Simulation summary

Hf5Zr5Sb6 (Amm2, no. 38), recoil-free γ-ray resonance absorption by antimony-121 / r²SCAN / average isomer shift relative to InSb 2.32 mm/s
Ba6PtAu5 (Cmmm, no. 65) / r²SCAN / average Bader charge of Ba 1.23 e / average Bader charge of Pt -1.52 e / average Bader charge of Au -1.18 e
La7NiPt4 (Cm, no. 8) / r²SCAN / C44 5.4 GPa / C55 13.2 GPa / C66 22.5 GPa / C15 -1.8 GPa / C25 2.9 GPa / C35 3.2 GPa
BiNbSe (C2/m, no. 12) / r²SCAN / Re εr at 633 nm wavelength 8.3 / dielectric loss factor ε″ at 633 nm wavelength 17
CsLuS2 (P63/mmc, no. 194) / r2SCAN+rVV10 / conduction-band effective mass parallel to the ab plane 0.43 m_e / c-axis electron effective mass 0.52 m_e
CsIrHF6 (P1, no. 1) / r²SCAN / VB1–VB2 splitting in the spin channel of the VBM 0.17 eV / ΔE to VB top of opposite spin 0.25 eV
Y2Pt9Zn (P4/mmm) / r²SCAN / Vzz at the Zn nucleus -0.50 ×10²¹ V/m² / ηQ(Zn) 0.00 / magnitude of the Zn quadrupole coupling constant 1.47 MHz / highest nuclear quadrupole resonance frequency of zinc 0.441 MHz
Y2Rh3In (P-3m1, no. 164) / r²SCAN / absorptive part of the interband relative permittivity at 0.5 eV 97 / absorptive part of the interband relative permittivity at 0.75 eV 59 / absorptive part of the interband relative permittivity at 1 eV 42 / absorptive part of the interband relative permittivity at 1.25 eV 27 / absorptive part of the interband relative permittivity at 1.5 eV 20 / absorptive part of the interband relative permittivity at 2 eV 12